DFT results

- monoclinic palladium tantalum niobium sulfide PdTaNbS6 (No. 8), +0.75% strain applied along the [010] axis: PBE+D3(BJ) distance from Ta to its farthest first-shell neighbor 2.586 angstrom, mean ε_trans -0.145 %